Simulation summary

PET-OMat-S (machine-learned potential) run on Mg4Cd4Se3Te5 (#6) finished: ΔH_f = -0.76 eV/atom
MACE-MPA-0 (machine-learned potential) run on rutile ruthenium dioxide, neutral vacant O site (VO), 24-atom cell, O-rich growth conditions finished: defect formation enthalpy ΔH_f = 3.43 eV
PET-OMAD-S (machine-learned potential) run on MoHfN2 (#58), (100)-oriented surface, d_slab = 7.5 Å finished: γ_surf = 2.09 J m-2
AM05 run on CoFe2 (#69), (010)-oriented surface, d_slab = 9.9 Å finished: density of electronic states g(E) within roughly 0.2 eV on either side of the Fermi level = 0.871 states/eV per atom, electron spin polarization in an energy window around E_F = -46.44 %, largest atomic spin magnetic moment = 2.711 μ_B
PBEsol run on Co7Fe (#187) finished: net magnetization = 1.68 μB per atom
PBE+D3 run on In2SeS (#164), 2D sheet, 2 ML finished: E_vac − E_VBM = 5.74 eV
PET-OMat-S (machine-learned potential) run on Hf4Nb2C3N3 (Pm) finished: B_0 = 251 GPa
r2SCAN run on orthorhombic BaI2 (Pnma), (010) surface, 10.9 Å film (remark: doubtful: it includes the strain energy of another functional's geometry) finished: γ_surf = 0.15 J m-2
HSE06 run on Bi6Te6SeS2, 2D sheet (remark: doubtful: it includes the strain energy of another functional's geometry) finished: mixing energy relative to isostructural Bi2Te2Se and Bi2Te2S sheets = 2.554 meV/atom
PBEsol run on GaInP2 (#156), (11-20)-oriented surface, d_slab = 8.0 Å finished: calculated band gap = 1.63 eV [experiment: GaInP2 (phase not stated): band gap 1.83 eV (p-type layer in tandem cell)]
PBEsol run on Hf4P2Se3SCl2, 2D sheet (remark: doubtful) finished: E_vac − E_VBM = 5.32 eV
rVV10 run on Ge3BrI5 (P3m1) finished: elastic stiffness c13 = 11.70 GPa, elastic stiffness c33 = 28.73 GPa, elastic stiffness c44 = 6.80 GPa, Poisson's ratio ν_H in the Hill approximation = 0.294